DFT results

BaLaPt8B2 [P6/mmm] by r²SCAN => formation enthalpy -0.77 eV/atom